[DFT-r2SCAN] Ni2IrPd (P4/mmm): formation energy from the elements = 0.04 eV/atom
[DFT-r2SCAN] Ca3ClH5 (Cmcm): formation energy from the elements = -1.01 eV/atom
[DFT-r2SCAN] AgCu2La2 (P4/mbm): formation energy from the elements = -0.18 eV/atom
[DFT-r2SCAN] AcGeO6Pt (P312): formation energy from the elements = -1.90 eV/atom
[DFT-r2SCAN] Ga12Ni6Sr (R-3m): formation energy from the elements = -0.34 eV/atom
[DFT-r2SCAN] Co4Fe5 (I4/mmm): formation energy from the elements = -0.15 eV/atom
[DFT-r2SCAN] N6Sc2TaTi3 (C2/m): formation energy from the elements = -1.91 eV/atom
[r²SCAN+rVV10] Cl8NaPb2Tl (P2/m): formation energy from the elements = -1.35 eV/atom
[r²SCAN+U] YbMnF7 (P21): formation energy from the elements = -3.24 eV/atom
[r²SCAN+rVV10] AcBaPSe (R3m): formation energy from the elements = -2.01 eV/atom
[DFT-r2SCAN] Ca2LiO6Ru (P21/c): formation energy from the elements = -2.06 eV/atom
[r²SCAN+rVV10] CsK2LiI4 (Cmcm): formation energy from the elements = -1.63 eV/atom
[DFT-r2SCAN] LiO12TaTe3 (P1): formation energy from the elements = -1.54 eV/atom
[r²SCAN+rVV10] C10H4F2 (P21/c): formation energy from the elements = 0.06 eV/atom
[DFT-r2SCAN] LaRh2SiZn (P4/nmm): formation energy from the elements = -0.95 eV/atom
[r²SCAN+rVV10] ScGeTe3 (P21/m): formation energy from the elements = -0.68 eV/atom
[DFT-r2SCAN] AlIn3Y5 (P63/mcm): formation energy from the elements = -0.54 eV/atom
[DFT-r2SCAN] Ag5AlMg2 (Pbam): formation energy from the elements = -0.14 eV/atom
[DFT-r2SCAN] L21 Co2CrIn: formation energy from the elements = 0.20 eV/atom
[DFT-r2SCAN] Li3Np2Se6Y (C2/m): formation energy from the elements = -1.82 eV/atom
[DFT-r2SCAN] Cu6InSr12 (Im-3): formation energy from the elements = -0.06 eV/atom
[DFT-r2SCAN] Fe2NbGe (Fm-3m): formation energy from the elements = -0.10 eV/atom
[r²SCAN+rVV10] AsP3 (Pm): formation energy from the elements = 0.04 eV/atom
[DFT-r2SCAN] Sc2Co17 (R-3m): formation energy from the elements = -0.07 eV/atom
[DFT-r2SCAN] Y4ScAg3 (Pmmm): formation energy from the elements = -0.17 eV/atom
[DFT-r2SCAN] GaLa2Si (P21/m): formation energy from the elements = -0.78 eV/atom
[DFT-r2SCAN] Mg2AgSn (P21/m): formation energy from the elements = -0.13 eV/atom
[DFT-r2SCAN] BPt2Rh4Y2 (I4/mmm): formation energy from the elements = -0.90 eV/atom
[DFT-r2SCAN] BiInMoO6 (P-31c): formation energy from the elements = -1.74 eV/atom
[r²SCAN+rVV10] C26H20N2O2S4 (P-1): formation energy from the elements = -0.08 eV/atom
[r²SCAN+rVV10] Ba2HfMgS5 (Cmc21): formation energy from the elements = -2.08 eV/atom
[DFT-r2SCAN] NiPtRh2 (P4mm): formation energy from the elements = -0.02 eV/atom